Relaxed structures from a DFT study of Cl at the coincidence interface of Cu(111) with W(110)

They can include metastable forms and reference structures, such as a clean host or a free molecule. Learned potentials proposed many of the starting structures, and made any amorphous part.

A periodic cell (ClCu119W64), relaxed in r2SCAN with the first 36 atoms held:
184
Lattice="0 8.7579 0 -12.641 0 0 0 0.7303 21.6054" pbc="T T T"
W -0.008 2.207 18.65
W -1.585 4.397 18.65
W -0.008 6.586 18.65
W -1.585 8.776 18.65
W -6.326 2.131 18.687
W -9.49 2.154 18.694
W -3.163 2.186 18.675
W -7.908 4.32 18.687
W -4.744 4.343 18.694
W -11.07 4.376 18.675
W -9.49 6.533 18.694
W -6.326 6.51 18.687
W -3.163 6.565 18.675
W -7.908 8.699 18.687
W -4.744 8.722 18.694
W -11.07 8.755 18.675
Cu -0.149 0.766 20.852
Cu -2.719 0.875 20.915
Cu -7.755 1.314 20.92
Cu -1.443 2.955 20.852
Cu -11.514 3.065 20.915
Cu -6.479 3.503 20.92
Cu -0.149 5.145 20.852
Cu -2.719 5.254 20.915
Cu -7.755 5.693 20.92
Cu -1.443 7.334 20.852
Cu -11.514 7.444 20.915
Cu -6.479 7.882 20.92
Cu -10.264 1.044 20.977
Cu -5.219 1.21 20.967
Cu -3.969 3.233 20.977
Cu -9.015 3.4 20.967
Cu -10.264 5.423 20.977
Cu -5.219 5.589 20.967
Cu -3.969 7.612 20.977
Cu -9.015 7.779 20.967
Cu -0.154 1.713 1.344
Cu -1.424 3.902 1.342
Cu -0.153 6.093 1.346
Cu -1.424 8.281 1.344
Cu -2.699 1.743 1.375
Cu -10.241 1.806 1.415
Cu -7.729 1.892 1.428
Cu -5.24 1.86 1.437
Cu -11.52 3.936 1.376
Cu -3.978 3.993 1.415
Cu -8.978 4.051 1.435
Cu -6.489 4.08 1.43
Cu -2.696 6.125 1.373
Cu -10.244 6.187 1.412
Cu -5.241 6.239 1.436
Cu -7.729 6.27 1.43
Cu -11.52 8.316 1.378
Cu -8.977 8.43 1.432
Cu -3.976 8.372 1.412
Cu -6.488 8.455 1.425
Cu -1.411 1.04 3.408
Cu -11.523 1.056 3.429
Cu -2.675 3.241 3.427
Cu -0.149 3.231 3.407
Cu -11.525 5.435 3.428
Cu -1.412 5.419 3.409
Cu -3.937 5.461 3.449
Cu -2.678 7.622 3.429
Cu -0.149 7.609 3.407
Cu -8.991 1.097 3.492
Cu -6.473 1.091 3.49
Cu -3.944 1.074 3.464
Cu -10.258 3.266 3.461
Cu -7.729 3.295 3.502
Cu -5.212 3.283 3.492
Cu -8.998 5.483 3.477
Cu -6.472 5.491 3.506
Cu -10.256 7.647 3.461
Cu -7.732 7.676 3.505
Cu -5.211 7.667 3.494
Cu -10.266 0.337 5.517
Cu -2.647 0.317 5.488
Cu -0.14 0.312 5.477
Cu -11.525 2.509 5.49
Cu -6.454 2.518 5.523
Cu -3.913 2.529 5.522
Cu -1.391 2.498 5.473
Cu -10.267 4.722 5.518
Cu -2.646 4.702 5.488
Cu -0.139 4.689 5.474
Cu -7.76 4.765 5.516
Cu -5.152 4.751 5.503
Cu -11.528 6.89 5.49
Cu -3.919 6.911 5.523
Cu -1.392 6.879 5.475
Cu -7.727 0.368 5.574
Cu -5.182 0.359 5.556
Cu -8.995 2.546 5.551
Cu -8.993 6.932 5.556
Cu -6.457 6.953 5.572
Cu -0.133 1.72 7.561
Cu -10.281 1.801 7.576
Cu -7.749 1.824 7.632
Cu -5.124 1.803 7.61
Cu -2.607 1.757 7.554
Cu -11.549 3.937 7.557
Cu -1.351 3.915 7.555
Cu -9.079 4.039 7.609
Cu -3.807 3.988 7.582
Cu -2.617 6.138 7.556
Cu -0.136 6.106 7.557
Cu -10.281 6.185 7.578
Cu -5.131 6.324 7.637
Cu -11.537 8.319 7.556
Cu -1.367 8.295 7.556
Cu -9.027 8.436 7.615
Cu -3.856 8.386 7.584
Cu -7.761 6.362 7.664
Cu -6.44 8.471 7.658
Cl -6.474 4.184 7.771
Cu -11.496 0.932 9.648
Cu -3.873 1.156 9.641
Cu -2.618 3.163 9.634
Cu -10.264 3.281 9.635
Cu -11.499 5.314 9.646
Cu -3.872 5.528 9.649
Cu -2.628 7.543 9.634
Cu -10.257 7.666 9.633
Cu -1.379 0.854 9.682
Cu -9.001 1.274 9.69
Cu -0.112 3.027 9.69
Cu -1.377 5.237 9.679
Cu -9.014 5.652 9.7
Cu -0.113 7.408 9.687
Cu -5.116 7.896 9.71
Cu -6.424 1.373 9.759
Cu -5.099 3.471 9.756
Cu -7.762 3.562 9.813
Cu -7.743 7.966 9.758
Cu -6.423 5.877 9.862
W -4.754 2.143 11.939
W -11.061 2.187 11.92
W -1.58 2.205 11.921
W -9.48 4.347 11.931
W -3.163 4.371 11.918
W 0 4.399 11.918
W -4.738 6.529 11.942
W -11.065 6.569 11.92
W -1.58 6.585 11.919
W -9.481 8.726 11.932
W -3.164 8.749 11.917
W 0 8.777 11.922
W -7.891 2.126 11.96
W -6.323 4.322 11.985
W -7.913 6.514 11.966
W -6.324 8.695 11.97
W -6.324 2.145 14.195
W -9.487 2.161 14.179
W -3.164 2.174 14.167
W -0.003 2.189 14.16
W -7.907 4.338 14.192
W -4.742 4.347 14.183
W -11.065 4.368 14.168
W -1.585 4.377 14.159
W -9.487 6.541 14.182
W -6.324 6.527 14.195
W -3.164 6.554 14.169
W -0.003 6.568 14.162
W -11.064 8.746 14.169
W -7.907 8.718 14.192
W -4.743 8.726 14.183
W -1.584 8.755 14.161
W -11.066 2.179 16.432
W -4.744 2.16 16.445
W -1.585 2.189 16.421
W -9.488 4.351 16.444
W -3.165 4.367 16.433
W -0.003 4.378 16.42
W -4.744 6.54 16.445
W -11.065 6.557 16.433
W -1.586 6.568 16.422
W -9.487 8.73 16.444
W -3.166 8.746 16.432
W -0.004 8.758 16.421
W -7.907 2.149 16.45
W -6.324 4.338 16.451
W -7.907 6.528 16.45
W -6.325 8.717 16.451

A periodic cell (ClCu119W64), relaxed in r2SCAN with the first 36 atoms held:
184
Lattice="0 8.7579 0 -12.641 0 0 0 0.7303 21.6054" pbc="T T T"
W -0.008 2.207 18.65
W -1.585 4.397 18.65
W -0.008 6.586 18.65
W -1.585 8.776 18.65
W -6.326 2.131 18.687
W -9.49 2.154 18.694
W -3.163 2.186 18.675
W -7.908 4.32 18.687
W -4.744 4.343 18.694
W -11.07 4.376 18.675
W -9.49 6.533 18.694
W -6.326 6.51 18.687
W -3.163 6.565 18.675
W -7.908 8.699 18.687
W -4.744 8.722 18.694
W -11.07 8.755 18.675
Cu -0.149 0.766 20.852
Cu -2.719 0.875 20.915
Cu -7.755 1.314 20.92
Cu -1.443 2.955 20.852
Cu -11.514 3.065 20.915
Cu -6.479 3.503 20.92
Cu -0.149 5.145 20.852
Cu -2.719 5.254 20.915
Cu -7.755 5.693 20.92
Cu -1.443 7.334 20.852
Cu -11.514 7.444 20.915
Cu -6.479 7.882 20.92
Cu -10.264 1.044 20.977
Cu -5.219 1.21 20.967
Cu -3.969 3.233 20.977
Cu -9.015 3.4 20.967
Cu -10.264 5.423 20.977
Cu -5.219 5.589 20.967
Cu -3.969 7.612 20.977
Cu -9.015 7.779 20.967
Cu -0.143 1.711 1.343
Cu -1.414 3.9 1.339
Cu -0.143 6.09 1.344
Cu -1.416 8.276 1.341
Cu -2.692 1.741 1.376
Cu -10.233 1.806 1.413
Cu -7.72 1.89 1.429
Cu -5.232 1.858 1.438
Cu -11.51 3.934 1.378
Cu -3.969 3.992 1.414
Cu -8.97 4.053 1.432
Cu -6.479 4.078 1.431
Cu -2.69 6.119 1.373
Cu -10.232 6.186 1.415
Cu -5.232 6.233 1.434
Cu -7.72 6.269 1.426
Cu -11.511 8.313 1.377
Cu -8.968 8.429 1.435
Cu -3.968 8.37 1.415
Cu -6.479 8.458 1.43
Cu -1.391 1.032 3.405
Cu -11.506 1.055 3.427
Cu -2.651 3.242 3.411
Cu -0.131 3.227 3.408
Cu -11.507 5.434 3.427
Cu -1.393 5.414 3.407
Cu -2.658 7.614 3.428
Cu -0.131 7.606 3.408
Cu -8.976 1.097 3.49
Cu -6.457 1.103 3.505
Cu -3.929 1.068 3.462
Cu -10.239 3.268 3.462
Cu -7.723 3.301 3.49
Cu -5.195 3.287 3.494
Cu -8.973 5.478 3.491
Cu -6.46 5.483 3.507
Cu -3.929 5.452 3.464
Cu -10.238 7.646 3.463
Cu -5.198 7.646 3.48
Cu -7.716 7.673 3.504
Cu -10.235 0.335 5.518
Cu -5.157 0.314 5.505
Cu -2.621 0.313 5.492
Cu -0.108 0.303 5.475
Cu -11.495 2.506 5.489
Cu -3.857 2.536 5.473
Cu -1.359 2.496 5.472
Cu -8.975 2.551 5.549
Cu -6.47 2.579 5.515
Cu -10.24 4.718 5.518
Cu -2.628 4.694 5.489
Cu -0.11 4.684 5.478
Cu -11.498 6.887 5.492
Cu -3.889 6.902 5.522
Cu -1.36 6.868 5.472
Cu -7.705 0.367 5.568
Cu -5.166 4.747 5.556
Cu -7.702 4.753 5.576
Cu -8.973 6.923 5.55
Cu -6.438 6.936 5.572
Cu -2.505 1.739 7.558
Cu -0.066 1.714 7.561
Cu -10.25 1.786 7.576
Cu -7.775 1.89 7.638
Cu -11.495 3.929 7.559
Cu -1.331 3.906 7.554
Cu -8.976 4.048 7.611
Cu -3.827 4.062 7.593
Cu -2.553 6.132 7.554
Cu -0.086 6.092 7.564
Cu -10.241 6.168 7.576
Cu -7.718 6.277 7.644
Cu -5.129 6.253 7.626
Cu -11.487 8.303 7.562
Cu -3.801 8.318 7.579
Cu -1.314 8.285 7.553
Cu -8.968 8.418 7.609
Cu -6.437 8.387 7.635
Cl -5.236 1.928 7.737
Cu -6.459 4.179 7.673
Cu -10.199 3.246 9.632
Cu -2.581 3.186 9.637
Cu -3.819 5.57 9.641
Cu -10.195 7.625 9.633
Cu -2.577 7.57 9.63
Cu -11.444 0.901 9.66
Cu -1.32 0.866 9.671
Cu -3.801 1.135 9.684
Cu -8.96 1.226 9.681
Cu -0.062 3.019 9.695
Cu -1.329 5.244 9.672
Cu -11.444 5.281 9.657
Cu -8.959 5.614 9.68
Cu -0.06 7.395 9.698
Cu -7.679 7.936 9.744
Cu -5.1 7.865 9.713
Cu -6.416 1.411 9.832
Cu -7.702 3.564 9.76
Cu -5.1 3.604 9.809
Cu -6.403 5.785 9.765
W -11.07 2.194 11.916
W -1.589 2.203 11.924
W -9.499 4.355 11.935
W -3.173 4.363 11.916
W -0.008 4.398 11.92
W -11.071 6.572 11.919
W -1.593 6.58 11.917
W -9.491 8.729 11.932
W -3.179 8.74 11.919
W -0.007 8.777 11.924
W -7.915 2.141 11.957
W -4.751 2.145 11.96
W -6.346 4.324 11.973
W -7.914 6.519 11.956
W -4.755 6.522 11.95
W -6.324 8.693 11.962
W -6.333 2.148 14.193
W -9.495 2.165 14.18
W -3.17 2.172 14.171
W -0.01 2.19 14.16
W -7.914 4.343 14.192
W -4.751 4.347 14.185
W -11.071 4.37 14.168
W -1.592 4.377 14.162
W -9.493 6.545 14.18
W -6.333 6.528 14.193
W -3.171 6.55 14.169
W -0.01 6.568 14.161
W -11.071 8.749 14.167
W -7.914 8.72 14.188
W -4.75 8.724 14.185
W -1.591 8.753 14.161
W -11.068 2.178 16.431
W -7.912 2.151 16.45
W -4.748 2.16 16.446
W -1.589 2.189 16.422
W -9.491 4.353 16.444
W -3.17 4.366 16.433
W -0.008 4.379 16.421
W -7.911 6.53 16.449
W -4.749 6.54 16.445
W -11.069 6.558 16.432
W -1.59 6.568 16.421
W -9.492 8.732 16.443
W -3.169 8.744 16.433
W -0.007 8.758 16.421
W -6.329 4.339 16.451
W -6.329 8.718 16.451

A periodic cell (ClCu119W64), relaxed in r2SCAN with the first 36 atoms held:
184
Lattice="0 8.7579 0 -12.641 0 0 0 0.7303 21.6054" pbc="T T T"
W -0.008 2.207 18.65
W -1.585 4.397 18.65
W -0.008 6.586 18.65
W -1.585 8.776 18.65
W -6.326 2.131 18.687
W -9.49 2.154 18.694
W -3.163 2.186 18.675
W -7.908 4.32 18.687
W -4.744 4.343 18.694
W -11.07 4.376 18.675
W -9.49 6.533 18.694
W -6.326 6.51 18.687
W -3.163 6.565 18.675
W -7.908 8.699 18.687
W -4.744 8.722 18.694
W -11.07 8.755 18.675
Cu -0.149 0.766 20.852
Cu -2.719 0.875 20.915
Cu -7.755 1.314 20.92
Cu -1.443 2.955 20.852
Cu -11.514 3.065 20.915
Cu -6.479 3.503 20.92
Cu -0.149 5.145 20.852
Cu -2.719 5.254 20.915
Cu -7.755 5.693 20.92
Cu -1.443 7.334 20.852
Cu -11.514 7.444 20.915
Cu -6.479 7.882 20.92
Cu -10.264 1.044 20.977
Cu -5.219 1.21 20.967
Cu -3.969 3.233 20.977
Cu -9.015 3.4 20.967
Cu -10.264 5.423 20.977
Cu -5.219 5.589 20.967
Cu -3.969 7.612 20.977
Cu -9.015 7.779 20.967
Cu -0.155 1.699 1.338
Cu -1.427 3.889 1.338
Cu -0.155 6.075 1.337
Cu -1.427 8.268 1.339
Cu -2.702 1.733 1.373
Cu -10.242 1.797 1.412
Cu -7.73 1.888 1.431
Cu -5.245 1.857 1.437
Cu -11.52 3.924 1.372
Cu -3.987 3.992 1.408
Cu -8.973 4.05 1.43
Cu -6.491 4.078 1.433
Cu -2.704 6.113 1.372
Cu -10.24 6.177 1.411
Cu -5.245 6.237 1.439
Cu -7.729 6.269 1.432
Cu -11.519 8.302 1.375
Cu -8.978 8.424 1.438
Cu -3.979 8.365 1.417
Cu -6.49 8.457 1.434
Cu -11.525 1.035 3.42
Cu -1.42 1.015 3.398
Cu -2.699 3.233 3.401
Cu -0.151 3.211 3.396
Cu -10.242 3.262 3.438
Cu -11.525 5.416 3.422
Cu -1.418 5.396 3.405
Cu -2.685 7.6 3.428
Cu -0.154 7.57 3.391
Cu -8.989 1.09 3.491
Cu -6.478 1.106 3.511
Cu -3.957 1.063 3.46
Cu -7.731 3.296 3.507
Cu -5.222 3.283 3.494
Cu -3.954 5.446 3.463
Cu -8.989 5.472 3.493
Cu -6.477 5.486 3.509
Cu -10.257 7.63 3.463
Cu -7.731 7.673 3.512
Cu -5.218 7.661 3.5
Cu -0.147 0.25 5.415
Cu -11.494 2.509 5.433
Cu -1.438 2.497 5.405
Cu -10.257 0.322 5.517
Cu -2.675 0.293 5.482
Cu -8.987 2.541 5.547
Cu -3.942 2.519 5.509
Cu -10.254 4.704 5.511
Cu -2.672 4.68 5.483
Cu -0.145 4.668 5.476
Cu -11.525 6.864 5.493
Cu -3.934 6.89 5.523
Cu -1.406 6.851 5.481
Cu -7.724 0.364 5.575
Cu -5.201 0.35 5.555
Cu -6.466 2.559 5.573
Cu -7.723 4.748 5.575
Cu -5.202 4.733 5.556
Cu -8.989 6.917 5.555
Cu -6.463 6.937 5.58
Cu -2.732 1.739 7.538
Cu -1.432 3.945 7.547
Cu -11.492 3.969 7.542
Cu -10.206 1.788 7.568
Cu -5.203 1.842 7.61
Cu -7.705 1.876 7.634
Cu -8.989 4.023 7.61
Cu -3.92 3.969 7.581
Cu -6.457 4.069 7.64
Cu -10.252 6.148 7.574
Cu -2.671 6.095 7.56
Cu -0.147 6.069 7.583
Cu -5.19 6.218 7.616
Cu -7.724 6.251 7.641
Cu -11.506 8.232 7.567
Cu -1.438 8.191 7.582
Cu -3.921 8.345 7.578
Cu -8.995 8.404 7.608
Cu -6.46 8.439 7.641
Cl -0.224 1.638 7.705
Cu -3.944 1.072 9.626
Cu -10.22 3.232 9.639
Cu -3.945 5.438 9.638
Cu -10.223 7.583 9.623
Cu -8.965 1.219 9.671
Cu -6.446 1.337 9.745
Cu -2.699 3.096 9.668
Cu -5.191 3.423 9.685
Cu -7.716 3.521 9.741
Cu -1.414 5.164 9.706
Cu -11.481 5.252 9.66
Cu -8.977 5.583 9.682
Cu -6.445 5.72 9.745
Cu -0.116 7.342 9.733
Cu -2.694 7.442 9.652
Cu -5.184 7.805 9.686
Cu -7.722 7.895 9.738
Cu -1.47 0.74 9.817
Cu -11.413 0.846 9.756
Cu -0.109 2.978 9.762
W -11.05 2.19 11.934
W -4.738 2.155 11.934
W -9.472 4.344 11.937
W -3.161 4.374 11.927
W 0.001 4.397 11.921
W -4.738 6.532 11.933
W -11.056 6.562 11.919
W -1.58 6.583 11.933
W -9.476 8.72 11.927
W -3.16 8.75 11.918
W -7.896 2.134 11.954
W -1.587 2.211 11.95
W -6.317 4.322 11.955
W -7.896 6.512 11.954
W -6.318 8.699 11.952
W -12.637 8.767 11.954
W -12.639 2.191 14.171
W -9.478 2.163 14.183
W -6.321 2.15 14.186
W -3.166 2.178 14.175
W -7.902 4.34 14.187
W -11.061 4.369 14.171
W -4.741 4.352 14.18
W -1.581 4.382 14.169
W -9.482 6.542 14.179
W -6.321 6.529 14.186
W -3.162 6.556 14.17
W 0.001 6.566 14.17
W -11.058 8.746 14.174
W -7.903 8.719 14.184
W -4.743 8.73 14.178
W -1.584 8.756 14.171
W -7.904 2.15 16.448
W -11.061 2.179 16.433
W -4.744 2.163 16.445
W -1.583 2.19 16.425
W -6.322 4.34 16.448
W -9.483 4.353 16.444
W -3.164 4.368 16.434
W 0 4.38 16.425
W -7.903 6.53 16.447
W -4.744 6.542 16.445
W -11.061 6.557 16.432
W -1.585 6.569 16.425
W -9.482 8.73 16.444
W -6.323 8.719 16.448
W -3.165 8.747 16.434
W -0.001 8.758 16.424

A periodic cell (ClCu119W64), relaxed in r2SCAN with the first 36 atoms held:
184
Lattice="0 8.7579 0 -12.641 0 0 0 0.7303 21.6054" pbc="T T T"
W -0.008 2.207 18.65
W -1.585 4.397 18.65
W -0.008 6.586 18.65
W -1.585 8.776 18.65
W -6.326 2.131 18.687
W -9.49 2.154 18.694
W -3.163 2.186 18.675
W -7.908 4.32 18.687
W -4.744 4.343 18.694
W -11.07 4.376 18.675
W -9.49 6.533 18.694
W -6.326 6.51 18.687
W -3.163 6.565 18.675
W -7.908 8.699 18.687
W -4.744 8.722 18.694
W -11.07 8.755 18.675
Cu -0.149 0.766 20.852
Cu -2.719 0.875 20.915
Cu -7.755 1.314 20.92
Cu -1.443 2.955 20.852
Cu -11.514 3.065 20.915
Cu -6.479 3.503 20.92
Cu -0.149 5.145 20.852
Cu -2.719 5.254 20.915
Cu -7.755 5.693 20.92
Cu -1.443 7.334 20.852
Cu -11.514 7.444 20.915
Cu -6.479 7.882 20.92
Cu -10.264 1.044 20.977
Cu -5.219 1.21 20.967
Cu -3.969 3.233 20.977
Cu -9.015 3.4 20.967
Cu -10.264 5.423 20.977
Cu -5.219 5.589 20.967
Cu -3.969 7.612 20.977
Cu -9.015 7.779 20.967
Cu -0.158 1.704 1.342
Cu -1.431 3.893 1.338
Cu -0.157 6.083 1.34
Cu -1.43 8.27 1.341
Cu -2.706 1.735 1.372
Cu -10.245 1.805 1.416
Cu -7.739 1.891 1.431
Cu -5.249 1.855 1.435
Cu -11.521 3.932 1.374
Cu -3.985 3.987 1.41
Cu -8.985 4.051 1.438
Cu -6.501 4.082 1.425
Cu -2.706 6.112 1.371
Cu -10.246 6.184 1.416
Cu -5.251 6.237 1.433
Cu -7.739 6.271 1.432
Cu -11.524 8.309 1.378
Cu -8.985 8.43 1.439
Cu -3.985 8.366 1.412
Cu -6.496 8.456 1.434
Cu -11.53 1.045 3.427
Cu -1.418 1.019 3.401
Cu -2.689 3.231 3.418
Cu -0.145 3.223 3.388
Cu -11.531 5.427 3.429
Cu -1.419 5.403 3.405
Cu -2.688 7.591 3.412
Cu -0.155 7.591 3.407
Cu -9 1.1 3.499
Cu -6.491 1.105 3.506
Cu -3.963 1.064 3.456
Cu -10.264 3.265 3.466
Cu -7.745 3.301 3.509
Cu -5.243 3.288 3.47
Cu -3.962 5.442 3.456
Cu -9.002 5.479 3.496
Cu -6.49 5.489 3.505
Cu -10.266 7.644 3.468
Cu -7.743 7.678 3.512
Cu -5.227 7.659 3.495
Cu -2.669 0.26 5.426
Cu -1.37 2.502 5.41
Cu -10.266 0.329 5.525
Cu -0.139 0.286 5.479
Cu -5.219 0.355 5.548
Cu -11.526 2.496 5.494
Cu -3.982 2.55 5.456
Cu -10.268 4.709 5.527
Cu -5.221 4.742 5.542
Cu -2.669 4.692 5.482
Cu -0.146 4.674 5.477
Cu -11.528 6.87 5.497
Cu -3.942 6.892 5.515
Cu -1.401 6.861 5.483
Cu -7.74 0.371 5.577
Cu -9.003 2.548 5.557
Cu -6.486 2.566 5.567
Cu -7.747 4.756 5.575
Cu -9.006 6.927 5.563
Cu -6.481 6.94 5.575
Cl -2.647 1.718 7.585
Cu -0.071 1.696 7.574
Cu -10.259 1.783 7.58
Cu -7.754 1.883 7.642
Cu -5.273 1.871 7.612
Cu -11.535 3.91 7.569
Cu -9.009 4.037 7.614
Cu -1.361 3.95 7.557
Cu -6.48 4.082 7.641
Cu -3.968 4.061 7.562
Cu -2.638 6.114 7.562
Cu -0.119 6.07 7.576
Cu -10.274 6.156 7.584
Cu -5.218 6.236 7.616
Cu -7.738 6.262 7.646
Cu -1.336 8.201 7.595
Cu -11.52 8.289 7.565
Cu -3.936 8.294 7.571
Cu -9.001 8.41 7.615
Cu -6.466 8.456 7.643
Cu -10.239 3.251 9.637
Cu -3.937 5.46 9.632
Cu -10.236 7.631 9.635
Cu -11.486 0.903 9.659
Cu -3.957 1.083 9.683
Cu -8.996 1.23 9.684
Cu -6.456 1.355 9.749
Cu -0.113 2.994 9.722
Cu -2.692 3.137 9.688
Cu -5.196 3.446 9.686
Cu -7.735 3.54 9.745
Cu -1.402 5.188 9.704
Cu -11.486 5.277 9.661
Cu -8.996 5.611 9.685
Cu -0.11 7.357 9.715
Cu -2.678 7.471 9.661
Cu -5.176 7.816 9.683
Cu -7.728 7.915 9.746
Cu -1.359 0.758 9.797
Cu -6.454 5.739 9.755
W -11.049 2.189 11.927
W -4.739 2.158 11.93
W -1.571 2.212 11.939
W -9.472 4.342 11.933
W -12.63 4.401 11.934
W -3.154 4.378 11.915
W -4.74 6.531 11.934
W -11.05 6.564 11.92
W -1.571 6.587 11.934
W -9.474 8.723 11.928
W -3.154 8.747 11.925
W -12.626 8.772 11.945
W -7.895 2.133 11.953
W -6.324 4.322 11.961
W -7.897 6.512 11.957
W -6.318 8.698 11.959
W -6.321 2.15 14.189
W -12.636 2.192 14.171
W -9.48 2.163 14.179
W -3.161 2.178 14.168
W -7.9 4.34 14.189
W -11.059 4.369 14.171
W -4.739 4.351 14.177
W -1.582 4.381 14.167
W -9.479 6.542 14.179
W -6.318 6.529 14.188
W -12.638 6.568 14.17
W -3.161 6.555 14.17
W -11.056 8.747 14.172
W -7.9 8.72 14.187
W -4.739 8.73 14.178
W -1.579 8.758 14.169
W -7.903 2.15 16.448
W -11.061 2.179 16.433
W -4.742 2.163 16.444
W -1.583 2.191 16.423
W -6.321 4.34 16.449
W -9.482 4.352 16.443
W -3.164 4.368 16.433
W -0.001 4.38 16.424
W -7.904 6.53 16.448
W -4.743 6.542 16.444
W -11.06 6.558 16.434
W -1.584 6.569 16.424
W -9.482 8.731 16.444
W -6.322 8.719 16.449
W -3.163 8.747 16.433
W -0.001 8.759 16.424

A periodic cell (ClCu119W64), relaxed in r2SCAN with the first 36 atoms held:
184
Lattice="0 8.7579 0 -12.641 0 0 0 0.7303 21.6054" pbc="T T T"
W -0.008 2.207 18.65
W -1.585 4.397 18.65
W -0.008 6.586 18.65
W -1.585 8.776 18.65
W -6.326 2.131 18.687
W -9.49 2.154 18.694
W -3.163 2.186 18.675
W -7.908 4.32 18.687
W -4.744 4.343 18.694
W -11.07 4.376 18.675
W -9.49 6.533 18.694
W -6.326 6.51 18.687
W -3.163 6.565 18.675
W -7.908 8.699 18.687
W -4.744 8.722 18.694
W -11.07 8.755 18.675
Cu -0.149 0.766 20.852
Cu -2.719 0.875 20.915
Cu -7.755 1.314 20.92
Cu -1.443 2.955 20.852
Cu -11.514 3.065 20.915
Cu -6.479 3.503 20.92
Cu -0.149 5.145 20.852
Cu -2.719 5.254 20.915
Cu -7.755 5.693 20.92
Cu -1.443 7.334 20.852
Cu -11.514 7.444 20.915
Cu -6.479 7.882 20.92
Cu -10.264 1.044 20.977
Cu -5.219 1.21 20.967
Cu -3.969 3.233 20.977
Cu -9.015 3.4 20.967
Cu -10.264 5.423 20.977
Cu -5.219 5.589 20.967
Cu -3.969 7.612 20.977
Cu -9.015 7.779 20.967
Cu -0.15 1.707 1.343
Cu -1.423 3.895 1.342
Cu -0.147 6.088 1.34
Cu -1.421 8.273 1.339
Cu -2.697 1.737 1.375
Cu -10.239 1.805 1.416
Cu -7.728 1.889 1.432
Cu -5.239 1.857 1.436
Cu -11.515 3.933 1.377
Cu -3.976 3.988 1.414
Cu -8.976 4.051 1.435
Cu -6.487 4.077 1.431
Cu -2.698 6.118 1.373
Cu -10.239 6.184 1.416
Cu -5.239 6.235 1.436
Cu -7.73 6.271 1.427
Cu -11.516 8.312 1.377
Cu -8.976 8.431 1.437
Cu -3.976 8.365 1.411
Cu -6.488 8.457 1.428
Cu -1.401 1.026 3.406
Cu -11.518 1.052 3.43
Cu -3.943 1.051 3.448
Cu -2.669 3.227 3.424
Cu -0.139 3.22 3.407
Cu -11.517 5.43 3.429
Cu -1.394 5.412 3.389
Cu -2.671 7.612 3.425
Cu -0.14 7.602 3.407
Cu -8.986 1.098 3.497
Cu -6.472 1.103 3.507
Cu -10.249 3.267 3.465
Cu -7.73 3.296 3.505
Cu -5.211 3.28 3.491
Cu -3.941 5.448 3.459
Cu -8.987 5.48 3.494
Cu -6.483 5.489 3.489
Cu -10.251 7.646 3.464
Cu -7.728 7.678 3.507
Cu -5.213 7.657 3.492
Cu -2.606 4.7 5.434
Cu -10.251 0.335 5.525
Cu -2.636 0.306 5.489
Cu -0.121 0.294 5.481
Cu -11.507 2.498 5.493
Cu -3.905 2.474 5.464
Cu -1.372 2.482 5.479
Cu -10.249 4.713 5.52
Cu -0.121 4.678 5.48
Cu -5.225 4.764 5.494
Cu -11.511 6.879 5.496
Cu -3.913 6.908 5.516
Cu -1.38 6.866 5.472
Cu -7.722 0.37 5.575
Cu -5.189 0.35 5.551
Cu -8.984 2.545 5.555
Cu -6.462 2.559 5.567
Cu -7.727 4.755 5.57
Cu -8.991 6.93 5.555
Cu -6.461 6.945 5.571
Cu -2.543 1.674 7.568
Cu -0.089 1.698 7.571
Cu -10.247 1.78 7.579
Cu -5.185 1.78 7.607
Cu -7.71 1.888 7.641
Cu -11.482 3.92 7.562
Cu -1.278 3.885 7.571
Cu -8.995 4.035 7.611
Cl -3.976 3.982 7.633
Cu -6.524 4.096 7.65
Cu -0.111 6.076 7.572
Cu -10.257 6.163 7.578
Cu -2.581 6.17 7.551
Cu -7.722 6.276 7.642
Cu -5.211 6.333 7.625
Cu -11.502 8.294 7.567
Cu -1.324 8.268 7.563
Cu -8.985 8.417 7.614
Cu -3.868 8.373 7.58
Cu -6.466 8.468 7.653
Cu -3.876 1.113 9.64
Cu -10.213 3.244 9.633
Cu -2.61 7.54 9.631
Cu -10.211 7.62 9.632
Cu -1.353 0.835 9.694
Cu -11.451 0.898 9.662
Cu -8.962 1.23 9.679
Cu -0.073 3.006 9.704
Cu -2.574 3.11 9.697
Cu -1.358 5.222 9.698
Cu -11.46 5.279 9.661
Cu -8.968 5.607 9.678
Cu -3.891 5.578 9.694
Cu -0.079 7.387 9.703
Cu -5.143 7.863 9.702
Cu -6.405 1.385 9.756
Cu -7.707 3.542 9.75
Cu -5.147 3.499 9.762
Cu -6.429 5.77 9.765
Cu -7.709 7.93 9.754
W -4.739 2.144 11.938
W -11.06 2.191 11.917
W -1.581 2.204 11.935
W -9.483 4.35 11.928
W -12.638 4.401 11.935
W -3.163 4.371 11.927
W -4.751 6.535 11.943
W -11.059 6.567 11.917
W -1.581 6.586 11.924
W -9.485 8.728 11.93
W -3.161 8.748 11.924
W -12.64 8.777 11.927
W -7.904 2.135 11.958
W -6.328 4.327 11.96
W -7.914 6.518 11.963
W -6.328 8.703 11.961
W -9.486 2.165 14.178
W -6.325 2.15 14.188
W -3.166 2.175 14.171
W -0.002 2.19 14.166
W -7.909 4.341 14.19
W -4.746 4.349 14.18
W -11.065 4.37 14.167
W -1.585 4.379 14.167
W -9.486 6.544 14.18
W -6.326 6.53 14.191
W -3.167 6.555 14.17
W -0.005 6.571 14.165
W -11.064 8.749 14.168
W -7.907 8.721 14.189
W -4.746 8.729 14.182
W -1.586 8.756 14.166
W -11.064 2.179 16.432
W -7.908 2.151 16.449
W -4.745 2.162 16.445
W -1.587 2.19 16.423
W -6.326 4.34 16.45
W -9.486 4.351 16.443
W -3.167 4.368 16.433
W -0.004 4.38 16.423
W -7.907 6.53 16.45
W -4.746 6.541 16.445
W -11.065 6.558 16.432
W -1.587 6.569 16.423
W -9.488 8.732 16.443
W -6.326 8.719 16.449
W -3.167 8.746 16.433
W -0.004 8.759 16.423
